| Formula | Symmetry | Functional | Result |
|---|---|---|---|
| AgSe | No. 216 | GGA-PBE | lattice parameter a 5.965 Å; mass density 5.846 g/cm3; mean distance to the closest neighbouring atom 2.583 Å; closest atom–atom distance 2.583 Å |
| YScN₂ | No. 12 | GGA-PBE | lattice parameter a 11.06 Å; cell parameter along the b axis 3.339 Å; c-axis lattice parameter 5.801 Å |